Simulation summary

[r2SCAN] hexagonal Zr3PdPt2In3 in P-62m: Pd–In nearest-neighbor distance = 2.68 angstrom, Pt–In nearest-neighbor distance = 2.78 angstrom, Zr–Pt nearest-neighbor distance = 2.91 angstrom
[r2SCAN] monoclinic Co7Sn8 in P2/m: modulus of rigidity (G) = 63.4 GPa, modulus of elasticity in tension = 160 GPa, Poisson's ratio ν = 0.27, density = 8.80 g/cc, B = 113 GPa, elastic anisotropy (universal index) = 0.38
[r2SCAN] monoclinic W3Al2GeSi3 in C2: L* (CIELAB colour) = 75, a* value = -2, CIE b* = 2, chroma in the CIE L*a*b* colour space = 3
[r2SCAN] HfZr2Fe in C2/m: partial DOS of Hf 5d states at EF per eV and Hf atom = 0.83, partial DOS of Zr 4d states at EF per eV and Zr atom = 0.79, partial DOS of Fe 3d states at EF per eV and Fe atom = 0.58
[r2SCAN] Sc4Ru2RhSn in R-3m: DOS at EF = 0.31 per eV per atom
[r2SCAN] cubic HfNbFe2 in Fm-3m: Fe-site μ_spin magnitude (incl. SOC) = 1.59 Bohr magnetons
[r2SCAN+U] monoclinic Ga2AlVO6 in C2/c: maximum spin moment within an atomic sphere = 1.49 Bohr magnetons
[r2SCAN] tetragonal TaFe2Ru in P4mm: net spin moment = 1.24 μB/atom
[r2SCAN] hexagonal Sc3CuAl3Sn2 in P-62m: cell volume per atom = 19.3 A^3/atom
[r2SCAN] Zr4IrPd in Cmmm: ΔHf = -0.60 eV atom⁻¹
[r2SCAN] rhombohedral LiTaTeO6 in R3: ΔHf = -2.08 eV atom⁻¹
[r2SCAN] rhombohedral CaNiCuGa in R3m: modulus of rigidity (G) = 32.9 GPa, modulus of elasticity in tension = 85.4 GPa, Poisson's ratio ν = 0.30, density = 5.25 g/cc, B = 65.2 GPa, elastic anisotropy (universal index) = 2.5